Computed values

DFT-PBE run on trigonal CdHgSSe (space group P3m1) finished: bulk modulus = 47 GPa
DFT-PBEsol run on tetragonal Fe2CoNi (space group P4/mmm) finished: net spin moment = 2.01 Bohr magnetons per atom